Calculated properties

ZrSn4S10 (space group C2/m), free-standing 2D crystal, 2-layer slab by r2SCAN+D3(BJ)-ATM => ionization potential (IP) 7.0 eV
Fe5Sb4 (space group I4/m) by r²SCAN => electronic density of states near the Fermi level (within about 0.4 eV) 0.696 states/eV per atom, spin polarisation near the Fermi level -36.59 %, maximum atom-resolved spin moment 2.632 μ_B
Sr8BiSb3O2 (space group Amm2) by MACE-MPA-0 (machine-learned potential) => volume per atom 31 Å³ per atom
Bi2Sb4SeTe8 (space group P3m1), neutral Sb-on-Te antisite defect (site 3 of 8), vs. pure elements, 45 atoms/cell by PET-OMAD-S (machine-learned potential) (remark: doubtful: it includes the strain energy of another functional's geometry) => defect formation energy 0.8 eV
Hf2TiS2Se4 (space group C2/m) by rVV10 => volume per atom 24 Å³ per atom
HfS (space group I41md), (110) surface, 8.3 Å film by HSE06 => calculated direct gap Eg,dir 0.265 eV
WFePt2 (space group I4/mmm), (100) surface plane, thickness t = 7.5 Å by r²SCAN => WF 5.0 eV
In2PAs (space group P4/mmm), (110) surface, 11.1 Å film by HSE06 (remark: doubtful) => electronic density of states near the Fermi level (within about 0.2 eV) 0.534 states/eV per atom
UAu2Al2 (space group Cmme), (110) surface plane, thickness t = 4.3 Å by PBEsol (remark: not the ground state) => WF 4.2 eV
RuCo2CuAl4 (space group P4/mmm), Ga substituting for Co (site 1 of 2), 1 in 8 by HSE06 => electronic density of states near the Fermi level (within about 0.4 eV) 0.260 states/eV per atom
V2W (space group P63/mmc) by r²SCAN => lattice parameter a 4.925 Å, lattice parameter c 8.049 Å
Ti2V2GaS8 (space group Imm2), (110) surface, 4.8 Å film by r²SCAN => average nearest-neighbor distance 2.283 Å, extent of the slab's atomic coordinates along the surface normal 2.805 Å, minimum atomic pair distance r_min 2.239 Å
Y2Pt4InGa (space group P-3m1) by MS0 (remark: doubtful: it includes the strain energy of another functional's geometry) => ΔHf -1.1 eV/atom
Ba2SrIn2As4 (space group C2/m), (010) surface plane, thickness t = 6.5 Å by PBEsol => ionization potential (IP) 3.3 eV
FePt4Zn (space group P4/mmm), (110) surface plane, thickness t = 7.7 Å by r²SCAN => electronic density of states near the Fermi level (within about 0.2 eV) 0.610 states/eV per atom, spin polarisation near the Fermi level -17.27 %, maximum atom-resolved spin moment 3.438 μ_B
Sc4As3Te (space group P63/mmc), P substituting for As (site 1 of 2), 1 in 18 by MACE-MPA-0 (machine-learned potential) => substitutional energy -0.2 eV
Sb2AsS2 (space group C2/m), Ni substituting for Sb (3-fold site), sublattice concentration 1/12 by vdW-DF-cx => net magnetic moment of the simulation cell (spin only) 0.927 μ_B, maximum atom-resolved spin moment 0.438 μ_B
Mg4In3Ga2 (space group C2/m), neutral In vacancy defect (next to 3 Ga, 2 In and 7 Mg), periodic cell with 36 atoms by HSE06 => electronic density of states near the Fermi level (within about 0.4 eV) 0.343 states/eV per atom
Sc2Cu2Sn (space group Cmmm) by TM => electronic density of states near the Fermi level (within about 0.2 eV) 0.763 states/eV per atom
Ba2Ir3O8 (space group C2/m), neutral Ba vacancy defect, periodic cell with 26 atoms by r²SCAN (remark: doubtful: the average over energy may be far from the value at the Fermi level itself, and can even change the other way) => electronic density of states near the Fermi level (within about 0.4 eV) 0.455 states/eV per atom
Al3PAs2 (space group I-4m2), (100) surface plane, thickness t = 4.0 Å by HSE06 => calculated direct gap Eg,dir 2.912 eV
Hf4NiAl (space group P4/mcc) by PET-OMat-S (machine-learned potential) (remark: without LO-TO splitting) => maximum zone-center phonon frequency (no LO-TO splitting) 430 cm^-1
Ta2W3Mo2, thin (10-11)-oriented layer, thickness ≈ 11 Å, indices referred to the ordered cell, Nb substituted for the outermost Ta by HSE06 => electronic density of states near the Fermi level (within about 0.2 eV) 0.565 states/eV per atom
Ti3Fe (space group Cmcm), neutral Ti vacancy defect (14-fold site), periodic cell with 24 atoms by r²SCAN (remark: doubtful: the result may have an error that comes from the set-up or the analysis) => mean radial shift ⟨Δr⟩ of the defect's first neighbours (negative if inward) -0.066 Å
PdZnF6 (space group R-3), (11-20) surface plane, thickness t = 5.0 Å by r²SCAN => ionization potential (IP) 8.9 eV
YZr4Ru5 (space group P4/mmm), Hf substituting for Y, 1 in 4 by r2SCAN+D3(BJ) => substitutional energy -0.6 eV
WRhPt (space group I4mm), (100) surface plane, thickness t = 6.9 Å by LDA => WF 4.7 eV
Cs4RuO4 (space group C2/m), (010) surface plane, thickness t = 6.6 Å by r²SCAN => maximum atom-resolved spin moment 1.050 μ_B
WZn6 (space group Fm-3m), neutral Zn-on-W antisite, 28-atom cell, Zn-rich by SCAN+rVV10 (remark: doubtful: it includes the strain energy of another functional's geometry) => defect formation energy 1.6 eV
TaAl7 (space group Fm-3m), Pb substituting for Al (next to 10 Al and 2 Ta), sublattice concentration 1/56 by WC => electronic density of states near the Fermi level (within about 0.4 eV) 0.598 states/eV per atom
FeCo11Ni3Cu3 (space group Cm), dopants close together by HSE06 (remark: doubtful: the run may have ended in a false, metastable or unconverged electronic or spin state) => electronic density of states near the Fermi level (within about 0.4 eV) 0.309 states/eV per atom, spin polarisation near the Fermi level -31.49 %, net magnetic moment of the simulation cell (spin only) 52.74 μ_B, maximum atom-resolved spin moment 3.272 μ_B
GaI2 (space group C2/m), Si substituting for Ga, sublattice concentration 1/8 by rVV10 => calculated largest energy gap near the Fermi level 0.329 eV, calculated gap between the highest occupied and lowest unoccupied levels 0.000 eV